When Cs3K2IrO6 [C2/m] is calculated with DFT-HSE06, the maximum absolute local magnetic moment on Ir (atomic-sphere integration) is 0.80 μB and the maximum absolute local magnetic moment on O (atomic-sphere integration) is 0.24 μB. We ran DFT-HSE06 on manganese pyrophosphate (Mn2P2O7) [P2_1/c] and found that its maximum absolute local magnetic moment on Mn (atomic-sphere integration) is 4.26 μB.